{"formula": "Fe4O3F5", "sg": "Cmcm", "xc": "Boltzmann equation in r2SCAN+U", "remark": "without scattering by spins", "ratio of maximum to minimum directional lattice thermal conductivity at room temperature from the Boltzmann transport equation with r2SCAN+U": 1.41, "smallest principal value of the lattice thermal conductivity tensor at room temperature from the Boltzmann transport equation with r²SCAN+U [W/mK]": 5.82, "orientation-averaged phonon thermal conductivity at room temperature from r²SCAN+U Boltzmann transport calculations [W/mK]": 6.84, "average lattice thermal conductivity at room temperature for a grain size of 50 nm (r2SCAN+U) [W/mK]": 4.8}